DFT results

PBEsol predicts that PbSiBi$_2$ [R3m] has a formation energy of 0.38 eV/atom.
PBEsol predicts that Cu$_2$ZnSnSe$_4$ (copper zinc tin selenide) [I$\bar{4}$2m] (under 8 GPa pressure) has a lowest optical phonon at the zone centre (negative if imaginary) of 33.05 cm⁻¹.
rigid-ion Morse (force field) gives BaSrTi$_2$O$_6$ (barium strontium titanium oxide) [Amm2] (biaxially strained by +3% in the (001) plane, cell otherwise fixed) (remark: doubtful) an energy relative to the unstrained cell of 23.08 meV/atom and a mean in-plane stress, positive in tension of 9.129 GPa.
PET-OMat-S (machine-learned potential) predicts that Ga$_6$N$_5$P [P3m1] has a lowest optical phonon at the zone centre (negative if imaginary) of 60.96 cm⁻¹.
SevenNet-l3i5 (machine-learned potential) predicts that ScNbO$_4$ (scandium niobium oxide) [I$\bar{4}$m2] has a formation energy of -2.98 eV/atom.
PET-OMat-S (machine-learned potential) gives Ti$_2$Nb$_3$CrN$_6$ (titanium niobium chromium nitride) [P3m1] (ε_[11$\bar{2}$0] = +1%, uniaxial) a volume of 10.2 Å³/atom.
r2SCAN predicts that WGeO$_4$ [Pnna] (under biaxial strain of -0.5% in the (010) plane) has a lattice constant a of 5.519 Å, a lattice constant b of 11.44 Å, a lattice constant c of 4.962 Å, a density of 6.794 g/cm³, a mean distance to the nearest neighbour of 1.867 Å and a shortest distance from W to its first shell of neighbours of 1.811 Å.
vdW-DF gives Li$_2$BiAsF$_{12}$ [P$\bar{1}$] (+1% strain along [001], no Poisson relaxation) a mean electron effective mass of 2.04 m_e.
PBE+D3 gives Li$_2$SnN$_2$ (lithium tin nitride) [P$\bar{3}$m1] (ε_[0001] = +0.5%, uniaxial) a volume of 10.4 Å³/atom.
SCAN gives a two-dimensional crystal of Sb$_2$S$_3$ an electron affinity of 5.11 eV.
PET-OMAD-S+D3(BJ) (machine-learned potential) gives ordered InSe$_{0.5}$S$_{0.5}$ [P$\bar{3}$m1] an elastic constant C44 of 14.39 GPa.
PBE predicts that tetragonal BaTiO$_3$ (ε_[001] = -0.5%, uniaxial) has a calculated smallest direct gap of 2.314 eV. When unstrained BaTiO3 (P4mm) is measured, the smallest direct gap is 3.05 eV (298 K, optical absorption).
PET-MAD-S 1.6 (machine-learned potential) gives ZrSi$_5$N$_8$ [I$\bar{4}$] a lowest optical phonon at the zone centre (negative if imaginary) of 94.48 cm⁻¹.
LAK predicts that ZrSiO$_4$ [Cmmm] has a calculated band gap of 2.15 eV. When ZrSiO4 (body-centred tetragonal, I41/amd) is measured, the band gap is 6.5 eV (approximate experimental value).
LDA predicts that MgFeO3 [R-3] (+2% uniaxial strain along [0001]) has a calculated band gap of 0.00 eV.
PBE predicts that Al$_3$AsSb$_2$ [P$\bar{4}$m2] (ε_[001] = +2.25%, uniaxial) has a mean transverse strain of -0.691 %.
PBE predicts that ordered Sc$_{0.875}$In$_{0.125}$N [P2/m] (remark: doubtful) has a mean electron effective mass of 0.27 m_e.
PW91 predicts that cubic TiO$_2$ [Fm$\bar{3}$m] has a hole mass (harmonic mean over directions) of 0.577 m_e. Measurements on TiO2 (anatase, I41/amd) find a hole mass of 0.8 m_e.
PBEsol predicts that Hf$_2$ZrNbO$_8$ (hafnium zirconium niobium oxide) [Amm2] (ε_[100] = +1.5%, uniaxial) (remark: doubtful) has a density of states within about 0.4 eV of the Fermi level of 0.303 states/eV per atom.
HSEsol predicts that ordered Sc$_{0.5}$In$_{0.5}$N [R$\bar{3}$m] has a calculated band gap of 2.09 eV.
PBE gives Pb$_2$HgSe$_3$ (lead mercury selenide) [P$\bar{3}$m1] (under 3 GPa pressure) a lattice constant a of 4.247 Å, a lattice constant c of 10.19 Å, a density of 8.884 g/cm³, a mean distance to the nearest neighbour of 2.960 Å, a shortest distance from Se to its first shell of neighbours of 2.889 Å and a longest distance from Se to its first shell of neighbours of 3.034 Å.
SevenNet-l3i5 (machine-learned potential) gives PtAu intermetallic [R$\bar{3}$m] a shear modulus (Hill average) of 39.77 GPa, a Young's modulus (Hill average) of 111.6 GPa, an elastic constant C11 of 268.9 GPa, an elastic constant C12 of 162.0 GPa, an elastic constant C13 of 151.0 GPa and an elastic constant C33 of 253.6 GPa.
PBEsol gives Sc$_2$BiAlO$_6$ (scandium bismuth aluminum oxide) [P$\bar{6}$m2] a calculated band gap of 1.84 eV.
PBE+D3(BJ) gives MgHfO3 [P4mm] a density of 6.038 g/cm³, a mean distance to the nearest neighbour of 2.015 Å, a lattice constant a of 3.956 Å and a mean distance from the Hf site to its 5 nearest neighbours of 2.026 Å.